At the mBEEF level, low cristobalite (SiO2) shows a m_e* of 0.56 m₀. Measurements on SiO2 (amorphous) find an electron mass of 0.5 m_e (film, tunnelling effective mass, thermally grown thin oxide, Fowler-Nordheim tunnelling).

At the r²SCAN level, monoclinic Rb2Na3Br5 (No. 12) (under uniaxial strain of +0.5% in the [001] direction) shows a m_e* of 0.37 m₀.

According to r²SCAN, rhombohedral CsLiO8BrCl (No. 160) has a m_e* of 0.95 m₀.

According to mBJ, CaMg3Ge8O20 (Pm) has a m_e* of 0.40 m₀.

At the r²SCAN level, trigonal Zn4SnSiO8 (No. 156) shows a m_e* of 0.29 m₀.

At the r2SCAN+rVV10+SOC level, tetragonal MgHg2ZnTe4 (No. 115) (+1% strain along [001], no Poisson relaxation) shows a m_e* of 0.05 m₀.

According to rSCAN, scheelite-type KTcO4 (No. 88) (biaxial ε_∥ = +1.6%, (001) plane) has a m_e* of 2.72 m₀.

At the LDA level, orthorhombic Al4CO4 (No. 36) (under uniaxial strain of +1.5% in the [001] direction) shows a m_e* of 0.40 m₀.

At the TASK level, Cu3VSSe3 (R3m) (remark: doubtful) shows a m_e* of 1.97 m₀.

According to EV93, rhombohedral CaSiBr6 (No. 148) has a m_e* of 2.50 m₀.

According to HSE06+D3(BJ), monoclinic C13H10N4Se5 (No. 5) (remark: doubtful) has a m_e* of 2.74 m₀.

According to PBEsol, tetragonal BaSr2GaO4F (No. 140) has a m_e* of 0.38 m₀.